Relaxed structures from a DFT study of Zr on Si's site at the 90° Shockley partial in Si (Fd-3m)

They can include metastable forms and reference structures, such as a clean host or a free molecule. Learned potentials proposed many of the starting structures, and made any amorphous part.

The defect in the dipole's cell (Si575Zr, charge -1, net moment 1 μB), relaxed in r2SCAN:
576
Lattice="18.8602 -18.9094 0.0129 21.0645 18.9094 -0.0214 0 0 15.3992" pbc="T T T"
Si 19.637 -16.157 0.014
Si 21.824 -15.35 0.017
Si 15.039 -13.063 0.008
Si 21.735 -12.992 0.013
Si 17.264 -12.239 0.012
Si 23.919 -12.158 0.013
Si 10.541 -9.894 0.009
Si 17.247 -9.868 0.011
Si 23.901 -9.815 0.011
Si 19.476 -9.068 0.012
Si 19.516 -6.706 0.014
Si 26.139 -6.689 0.006
Si 8.26 -5.889 0.007
Si 15.068 -5.912 0.006
Si 21.744 -5.906 0.013
Si 28.351 -5.926 0.027
Si 15.17 -3.542 0.007
Si 21.854 -3.548 0.016
Si 3.683 -2.757 0.016
Si 17.444 -2.764 0.009
Si 24.087 -2.749 0.015
Si 17.738 -0.412 0.017
Si 24.331 -0.397 0.012
Si 1.087 0.391 0.02
Si 19.976 0.397 0.004
Si 33.975 2.564 0.03
Si 20.247 2.749 0.012
Si 26.943 2.725 0.015
Si 7.339 2.794 0.001
Si 13.74 2.896 0.019
Si 22.494 3.547 0.015
Si 15.949 3.605 0.01
Si 29.321 5.833 0.026
Si 16.01 5.941 0.009
Si 22.605 5.906 0.008
Si 31.579 6.603 0.001
Si 18.218 6.72 0.004
Si 24.847 6.686 0.012
Si 18.24 9.069 -0.001
Si 24.884 9.051 0.003
Si 13.852 9.84 0.017
Si 27.121 9.83 0.01
Si 20.451 9.853 -0.003
Si 13.838 12.174 0.037
Si 20.419 12.207 -0.011
Si 27.101 12.204 -0.003
Si 22.629 12.996 -0.009
Si 22.539 15.354 -0.014
Si 18.098 16.109 -0.016
Si 28.424 -3.587 0.054
Si 30.63 -2.853 0.11
Si 3.353 -0.398 0.075
Si 7.634 0.429 0.069
Si 29.252 3.446 0.066
Si 13.349 0.612 0.267
Si 31.148 -0.586 0.49
Si 11.135 0.617 1.259
Si 33.34 -0.597 1.704
Si 11.723 -3.433 1.806
Si 10.575 2.87 1.761
Si 16.31 -16.169 1.928
Si 18.511 -15.358 1.936
Si 18.413 -13.002 1.934
Si 25.022 -12.956 1.923
Si 13.883 -12.286 1.931
Si 20.621 -12.204 1.935
Si 13.886 -9.889 1.926
Si 20.594 -9.848 1.934
Si 27.188 -9.811 1.909
Si 9.427 -9.056 1.938
Si 16.126 -9.08 1.938
Si 29.407 -9.088 1.927
Si 22.802 -9.042 1.936
Si 29.411 -6.769 1.935
Si 16.165 -6.701 1.942
Si 22.836 -6.691 1.937
Si 9.436 -6.648 1.926
Si 18.412 -5.917 1.941
Si 25.052 -5.905 1.93
Si 11.688 -5.836 1.867
Si 18.519 -3.551 1.947
Si 25.145 -3.553 1.938
Si 4.838 -3.533 1.944
Si 33.766 -2.89 1.908
Si 20.77 -2.754 1.942
Si 14.061 -2.708 1.911
Si 21.003 -0.397 1.95
Si 27.587 -0.419 1.918
Si 23.25 0.405 1.931
Si 37.733 0.391 1.909
Si 4.074 2.761 1.932
Si 16.96 2.751 1.94
Si 23.582 2.752 1.944
Si 32.706 3.347 1.917
Si 19.183 3.549 1.94
Si 6.225 3.611 1.905
Si 12.708 3.734 1.923
Si 32.706 5.765 1.917
Si 19.287 5.905 1.93
Si 25.96 5.889 1.94
Si 12.73 6.043 1.93
Si 14.946 6.743 1.933
Si 21.511 6.701 1.932
Si 8.339 6.775 1.863
Si 28.255 9.034 1.938
Si 14.953 9.071 1.936
Si 21.549 9.06 1.925
Si 17.145 9.872 1.917
Si 23.774 9.85 1.926
Si 17.106 12.222 1.899
Si 23.754 12.214 1.919
Si 19.31 12.986 1.918
Si 25.979 13.01 1.922
Si 19.215 15.331 1.905
Si 21.4 16.14 1.909
Si 21.1 18.499 1.922
Si 31.603 -6 2
Si 27.36 -2.779 1.96
Si 7.063 -2.707 1.954
Si 14.53 -0.377 2.013
Si 4.485 0.414 1.996
Si 16.748 0.396 1.968
Si 30.356 2.628 2.008
Si 25.864 3.521 1.956
Si 28.226 6.639 1.965
Si 31.592 -3.675 2.052
Si 6.798 -0.339 2.104
Si 29.821 0.31 2.217
Si 11.237 -0.345 3.466
Si 34.306 0.33 3.67
Si 9.464 3.687 3.697
Si 26.088 -9.064 3.842
Si 12.774 -9.048 3.843
Si 12.793 -6.645 3.824
Si 10.664 -2.654 3.754
Si 36.601 -0.424 3.78
Si 1.118 0.403 3.842
Si 26.519 0.371 3.822
Si 33.985 2.684 3.817
Si 13.679 2.784 3.831
Si 36.205 3.518 3.826
Si 9.446 6.013 3.766
Si 31.6 6.619 3.848
Si 18.23 9.049 3.839
Si 20.441 9.839 3.849
Si 20.415 12.192 3.841
Si 27.144 12.257 3.844
Si 22.62 12.987 3.842
Si 22.525 15.342 3.833
Si 18.118 16.137 3.829
Si 19.642 -16.151 3.863
Si 21.827 -15.345 3.868
Si 15.061 -13.026 3.853
Si 21.729 -12.994 3.861
Si 17.283 -12.224 3.859
Si 23.921 -12.192 3.858
Si 10.544 -9.885 3.859
Si 17.261 -9.858 3.859
Si 23.889 -9.849 3.858
Si 19.486 -9.065 3.86
Si 19.523 -6.705 3.861
Si 26.096 -6.736 3.855
Si 28.311 -6.033 3.854
Si 15.055 -5.881 3.866
Si 21.748 -5.904 3.862
Si 8.324 -5.81 3.861
Si 28.337 -3.725 3.864
Si 34.824 -3.613 3.861
Si 15.13 -3.502 3.874
Si 21.853 -3.548 3.863
Si 8.315 -3.393 3.853
Si 3.66 -2.765 3.859
Si 24.08 -2.756 3.861
Si 17.423 -2.749 3.875
Si 3.347 -0.404 3.867
Si 17.708 -0.397 3.94
Si 24.296 -0.401 3.853
Si 13.433 0.424 3.906
Si 19.969 0.401 3.906
Si 26.969 2.703 3.887
Si 20.251 2.754 3.87
Si 7.292 2.894 3.858
Si 15.897 3.551 3.859
Si 22.498 3.551 3.867
Si 29.344 5.816 3.905
Si 15.988 5.902 3.855
Si 22.611 5.913 3.858
Si 18.199 6.697 3.85
Si 24.855 6.7 3.859
Si 11.639 6.777 3.853
Si 11.638 9.097 3.859
Si 24.899 9.072 3.851
Si 13.857 9.818 3.868
Si 27.142 9.867 3.854
Si 13.847 12.141 3.888
Si 16.026 12.958 3.852
Si 30.48 -2.879 3.986
Si 29.31 3.416 3.959
Si 7.707 0.604 4.122
Si 29.926 -0.623 4.445
Si 9.909 0.608 5.125
Si 27.734 -0.602 5.548
Si 10.441 2.854 5.63
Si 11.714 -3.443 5.741
Si 33.459 -0.429 5.667
Si 37.727 0.389 5.696
Si 8.352 6.753 5.717
Si 21.125 18.508 5.739
Si 16.298 -16.166 5.78
Si 18.504 -15.364 5.789
Si 18.41 -13.005 5.788
Si 25.018 -12.942 5.798
Si 13.937 -12.219 5.779
Si 20.618 -12.21 5.789
Si 20.587 -9.854 5.789
Si 13.914 -9.843 5.769
Si 27.193 -9.822 5.763
Si 9.428 -9.057 5.786
Si 16.15 -9.057 5.782
Si 22.795 -9.057 5.784
Si 29.399 -9.058 5.794
Si 9.435 -6.654 5.784
Si 16.184 -6.689 5.781
Si 22.823 -6.709 5.788
Si 29.402 -6.736 5.801
Si 31.612 -6.005 5.821
Si 18.429 -5.91 5.787
Si 25.035 -5.934 5.782
Si 11.684 -5.842 5.764
Si 25.105 -3.597 5.788
Si 4.82 -3.548 5.778
Si 18.538 -3.55 5.789
Si 27.318 -2.885 5.774
Si 20.789 -2.75 5.792
Si 33.719 -2.794 5.765
Si 7.032 -2.711 5.77
Si 14.022 -2.701 5.824
Si 21.069 -0.399 5.81
Si 4.325 0.408 5.821
Si 23.311 0.404 5.803
Si 16.943 2.749 5.792
Si 4.074 2.772 5.782
Si 23.59 2.756 5.791
Si 19.172 3.548 5.789
Si 25.863 3.531 5.791
Si 32.857 3.499 5.773
Si 6.231 3.632 5.802
Si 12.653 3.587 5.758
Si 12.697 5.934 5.766
Si 19.28 5.91 5.783
Si 25.962 5.897 5.784
Si 32.78 5.87 5.768
Si 14.913 6.69 5.78
Si 21.508 6.695 5.782
Si 28.219 6.666 5.798
Si 14.939 9.026 5.785
Si 21.546 9.054 5.776
Si 28.252 9.051 5.78
Si 17.144 9.816 5.771
Si 23.77 9.844 5.775
Si 17.127 12.155 5.761
Si 23.746 12.206 5.768
Si 19.311 12.984 5.764
Si 25.969 12.999 5.767
Si 19.228 15.34 5.753
Si 21.414 16.145 5.759
Si 31.593 -3.684 5.859
Si 6.532 -0.375 5.883
Si 16.586 0.405 5.864
Si 30.631 2.676 5.856
Si 14.264 -0.337 5.956
Si 31.269 0.369 6.053
Si 9.817 -0.374 7.311
Si 34.547 0.367 7.546
Si 10.412 -2.685 7.597
Si 36.748 -0.42 7.645
Si 26.812 0.335 7.586
Si 9.46 3.68 7.59
Si 9.437 6.004 7.645
Si 19.634 -16.155 7.719
Si 21.822 -15.35 7.72
Si 15.067 -13.011 7.711
Si 21.733 -12.992 7.716
Si 17.288 -12.212 7.716
Si 23.918 -12.158 7.715
Si 10.548 -9.878 7.714
Si 17.262 -9.846 7.714
Si 23.899 -9.815 7.713
Si 12.785 -9.066 7.698
Si 19.488 -9.055 7.715
Si 26.106 -9.03 7.69
Si 12.817 -6.678 7.677
Si 19.527 -6.693 7.718
Si 26.135 -6.689 7.707
Si 8.261 -5.889 7.708
Si 15.074 -5.904 7.709
Si 21.756 -5.898 7.717
Si 28.348 -5.924 7.726
Si 28.405 -3.581 7.73
Si 34.829 -3.639 7.663
Si 8.189 -3.514 7.698
Si 15.175 -3.536 7.711
Si 21.868 -3.538 7.72
Si 3.681 -2.756 7.718
Si 17.451 -2.76 7.716
Si 24.106 -2.745 7.715
Si 17.751 -0.409 7.728
Si 24.481 -0.404 7.667
Si 1.091 0.394 7.73
Si 19.996 0.397 7.721
Si 27.021 2.699 7.673
Si 34.012 2.687 7.702
Si 7.336 2.793 7.702
Si 20.25 2.75 7.713
Si 13.737 2.896 7.721
Si 29.328 3.44 7.715
Si 22.497 3.544 7.714
Si 36.22 3.533 7.7
Si 15.945 3.608 7.713
Si 29.354 5.833 7.704
Si 16.008 5.943 7.711
Si 22.606 5.904 7.708
Si 31.607 6.629 7.694
Si 18.214 6.724 7.711
Si 24.848 6.685 7.707
Si 11.639 6.751 7.687
Si 11.639 9.075 7.695
Si 18.237 9.073 7.712
Si 24.885 9.051 7.701
Si 13.855 9.81 7.708
Si 27.12 9.835 7.704
Si 20.449 9.854 7.7
Si 13.845 12.134 7.722
Si 20.419 12.207 7.694
Si 27.101 12.209 7.695
Si 16.032 12.939 7.675
Si 22.628 12.999 7.694
Si 22.537 15.356 7.692
Si 18.121 16.126 7.673
Si 30.625 -2.869 7.818
Si 3.356 -0.396 7.781
Si 7.633 0.429 7.771
Si 13.345 0.612 7.97
Si 31.18 -0.61 8.201
Si 11.132 0.618 8.96
Si 33.365 -0.625 9.262
Si 11.723 -3.433 9.508
Si 10.573 2.87 9.463
Si 16.305 -16.173 9.643
Si 18.507 -15.359 9.645
Si 18.413 -13.002 9.641
Si 25.022 -12.953 9.626
Si 13.889 -12.281 9.637
Si 20.621 -12.202 9.64
Si 13.891 -9.884 9.631
Si 20.598 -9.844 9.638
Si 27.187 -9.807 9.613
Si 9.429 -9.055 9.641
Si 16.13 -9.076 9.641
Si 29.4 -9.073 9.634
Si 22.807 -9.036 9.641
Si 16.171 -6.697 9.645
Si 22.848 -6.684 9.641
Si 29.406 -6.75 9.645
Si 9.437 -6.648 9.63
Si 18.42 -5.912 9.644
Si 25.066 -5.893 9.636
Si 11.689 -5.835 9.571
Si 4.836 -3.533 9.646
Si 25.169 -3.54 9.641
Si 33.786 -2.905 9.606
Si 14.06 -2.708 9.613
Si 20.789 -2.749 9.646
Si 21.082 -0.398 9.642
Si 27.692 -0.419 9.634
Si 23.374 0.389 9.612
Si 37.703 0.384 9.613
Si 23.61 2.744 9.625
Si 4.074 2.761 9.634
Si 16.96 2.754 9.641
Si 32.72 3.351 9.63
Si 25.892 3.5 9.61
Si 6.224 3.612 9.607
Si 19.183 3.55 9.639
Si 12.706 3.735 9.625
Si 32.716 5.769 9.615
Si 19.287 5.907 9.633
Si 25.973 5.875 9.619
Si 12.73 6.044 9.634
Si 28.231 6.646 9.633
Si 14.945 6.745 9.636
Si 21.511 6.701 9.63
Si 8.338 6.778 9.567
Si 28.256 9.038 9.625
Si 14.952 9.072 9.643
Si 21.549 9.06 9.626
Si 17.142 9.878 9.637
Si 23.774 9.85 9.624
Si 17.102 12.229 9.644
Si 23.753 12.214 9.621
Si 19.306 12.992 9.618
Si 25.978 13.01 9.622
Si 19.207 15.338 9.613
Si 21.393 16.143 9.614
Si 21.08 18.501 9.62
Si 31.62 -6.053 9.68
Si 31.633 -3.748 9.716
Si 18.532 -3.546 9.651
Si 27.39 -2.765 9.661
Si 7.061 -2.707 9.655
Si 14.528 -0.377 9.713
Si 4.486 0.415 9.7
Si 16.745 0.399 9.668
Si 30.377 2.653 9.687
Si 6.798 -0.339 9.807
Si 29.914 0.334 9.876
Si 11.234 -0.344 11.165
Si 34.166 0.14 11.359
Si 9.466 3.69 11.398
Si 12.771 -9.055 11.546
Si 26.103 -9.034 11.546
Si 12.793 -6.65 11.526
Si 10.662 -2.654 11.454
Si 36.535 -0.435 11.472
Si 1.105 0.4 11.54
Si 33.943 2.546 11.506
Si 13.68 2.784 11.53
Si 36.16 3.449 11.546
Si 22.511 3.544 11.55
Si 22.617 5.907 11.549
Si 9.449 6.016 11.467
Si 31.588 6.602 11.541
Si 24.863 6.689 11.543
Si 24.902 9.064 11.543
Si 20.439 9.842 11.55
Si 27.143 9.861 11.548
Si 20.41 12.197 11.543
Si 27.144 12.252 11.542
Si 22.618 12.987 11.542
Si 22.52 15.342 11.536
Si 18.093 16.139 11.532
Si 19.644 -16.151 11.566
Si 21.829 -15.34 11.57
Si 15.031 -13.08 11.557
Si 21.735 -12.987 11.564
Si 17.259 -12.249 11.563
Si 23.927 -12.18 11.561
Si 10.544 -9.895 11.563
Si 17.251 -9.877 11.561
Si 23.903 -9.831 11.561
Si 19.479 -9.072 11.562
Si 19.527 -6.708 11.563
Si 26.131 -6.697 11.561
Si 15.053 -5.884 11.567
Si 21.755 -5.9 11.565
Si 28.342 -5.948 11.57
Si 8.323 -5.81 11.562
Si 28.416 -3.617 11.575
Si 15.13 -3.503 11.574
Si 21.876 -3.542 11.567
Si 8.313 -3.393 11.553
Si 30.609 -2.883 11.638
Si 3.656 -2.767 11.561
Si 17.424 -2.749 11.572
Si 24.113 -2.743 11.569
Si 3.338 -0.406 11.566
Si 17.721 -0.398 11.626
Si 24.395 -0.394 11.576
Si 13.43 0.424 11.604
Si 19.991 0.396 11.579
Si 26.657 0.385 11.571
Si 20.262 2.75 11.56
Si 26.961 2.732 11.572
Si 7.294 2.896 11.558
Si 29.264 3.466 11.603
Si 15.896 3.555 11.56
Si 29.326 5.845 11.582
Si 15.987 5.908 11.559
Si 18.199 6.698 11.554
Si 11.64 6.786 11.554
Si 11.64 9.108 11.561
Si 18.228 9.051 11.55
Si 13.86 9.83 11.574
Si 13.851 12.152 11.602
Si 16.002 13.039 11.577
Si 34.757 -3.506 11.657
Si 30.967 -0.585 11.744
Si 7.708 0.605 11.823
Si 9.91 0.61 12.826
Si 10.444 2.855 13.329
Si 11.713 -3.444 13.439
Si 37.689 0.361 13.385
Si 8.357 6.763 13.416
Si 21.103 18.503 13.434
Si 16.292 -16.197 13.479
Si 18.496 -15.372 13.489
Si 18.404 -13.013 13.488
Si 25.024 -12.936 13.497
Si 13.885 -12.298 13.48
Si 20.615 -12.209 13.488
Si 13.884 -9.896 13.468
Si 20.592 -9.85 13.488
Si 27.204 -9.81 13.462
Si 9.424 -9.062 13.485
Si 16.125 -9.09 13.481
Si 22.803 -9.042 13.483
Si 29.406 -9.032 13.491
Si 9.433 -6.658 13.483
Si 16.17 -6.712 13.479
Si 22.843 -6.689 13.489
Si 29.425 -6.703 13.501
Si 31.63 -5.951 13.529
Si 18.417 -5.923 13.484
Si 25.06 -5.895 13.486
Si 11.681 -5.844 13.463
Si 4.821 -3.551 13.476
Si 18.533 -3.56 13.484
Si 25.166 -3.545 13.497
Si 20.785 -2.756 13.486
Si 27.4 -2.8 13.51
Si 7.031 -2.711 13.469
Si 14.02 -2.702 13.521
Si 33.667 -2.388 13.489
Si 27.7 -0.462 13.516
Si 21.06 -0.403 13.492
Si 4.323 0.408 13.517
Si 23.296 0.406 13.481
Zr 32.668 0.499 13.502
Si 30.352 2.603 13.542
Si 16.947 2.748 13.487
Si 4.079 2.774 13.481
Si 23.581 2.757 13.487
Si 32.748 3.337 13.48
Si 19.18 3.543 13.481
Si 25.848 3.539 13.489
Si 6.234 3.636 13.501
Si 12.655 3.589 13.457
Si 32.705 5.768 13.471
Si 12.7 5.936 13.463
Si 19.285 5.903 13.478
Si 25.953 5.902 13.482
Si 14.912 6.701 13.484
Si 21.514 6.692 13.475
Si 28.211 6.665 13.499
Si 14.936 9.04 13.494
Si 28.248 9.048 13.481
Si 21.548 9.052 13.471
Si 17.136 9.839 13.472
Si 23.774 9.838 13.47
Si 17.106 12.186 13.464
Si 23.748 12.202 13.464
Si 19.301 12.99 13.464
Si 25.97 12.994 13.466
Si 19.213 15.344 13.455
Si 21.403 16.142 13.46
Si 31.69 -3.62 13.564
Si 6.531 -0.374 13.58
Si 14.264 -0.338 13.65
Si 16.587 0.404 13.55
Si 29.951 0.252 13.766
Si 9.818 -0.374 15.01
Si 34.754 -3.543 15.292
Si 10.412 -2.685 15.296
Si 34.537 0.21 15.316
Si 9.463 3.682 15.288
Si 9.441 6.007 15.342
Si 12.776 -9.08 15.393
Si 26.107 -9.029 15.387
Si 12.812 -6.688 15.372
Si 8.189 -3.514 15.396
Si 36.765 -0.444 15.361
Si 26.581 0.382 15.385
Si 36.179 3.47 15.38
Si 11.644 6.754 15.381
Si 11.645 9.08 15.386
Si 16.01 13.015 15.363
